Computed values

When MoSe8TiW2 [Pmm2, #25] is calculated with rev-vdW-DF2, the V/N is 20.8 Å^3/atom.